- InCrO4 (Cmcm): r2SCAN+U n(In 5s) per atom summed over filled states 0.5, In 5s-band center vs. VBM (occupied states) -6.70 eV, n(In 5p) per atom summed over filled states 0.6, In 5p-band center vs. VBM (occupied states) -5.17 eV, n(Cr 3d) per atom summed over filled states 3.9, Cr 3d-band center vs. VBM (occupied states) -4.72 eV